Computed values

When interstitial platinum in 4H-CSi (4H polytype, charge +2, atom: Pt with 3 C at 1.84 to 2.15 Å and 4 Si at 2.19 to 2.55 Å, part of the defect) is calculated with PBEsol ΔSCF on r²SCAN geometries (remark: such values missed their lab check, which had only other elements; less sure, as charge may have moved towards the hole), the Pt 4f core-level binding energy shift relative to interstitial Pt in charge state 0 is 1.69 eV.